First-principles data

| formula | case | method | remark | size of the quadrupole coupling C_Q of ¹¹⁵In (mean over the 11 sites where it's bonded to 5 O) [MHz] |
|---|---|---|---|---|
| amorphous In-Ga-Zn oxide (In:Ga:Zn = 2:1:1) | metal with a share of the trapped electrons at interstitial H (charge -1; with two electrons trapped on metals) | LAK on r2SCAN geometries | such values missed their lab check, which had only other elements; a learned potential made the glass; most sites may ionize in a larger cell; some sites aren't minima in HSE06; most sites include a lasting rearrangement of the glass; most sites are probably less stable than at charge +1 | 247 |